When the magnesium–hydrogen complex (Mg_Si–H_i) in quartz (SiO2) (space group P3221) (total magnetic moment 0 μB for q = +1 and 1 μB for q = 0, metastable configuration at q = 0) is calculated with HISS (remark: it has rearranged away from the named sites; a lower electronic state was found; one vibration describes it poorly; such values missed their lab check), the dimensionless Huang–Rhys coupling constant S for the defect relaxing in charge state +1 from its charge 0 geometry is 69, the ħω_eff, charge state q = +1, along the +1/0 configuration coordinate is 53 meV, the dimensionless Huang–Rhys coupling constant S for the defect relaxing in charge state 0 from its charge +1 geometry is 350 and the ħω_eff, charge state q = 0, along the +1/0 configuration coordinate is 15 meV.